formula	case	functional	remark	energy change on moving the solute from a substitutional site in bulk Mo to the segregation site [eV]
Fe at the Σ9 (114)[1-10] symmetric tilt grain boundary in bcc Mo	substituting for Mo 1.5 Å from the boundary plane, one solute atom per 0.84 nm²	r2SCAN	this method missed its lab check	-0.30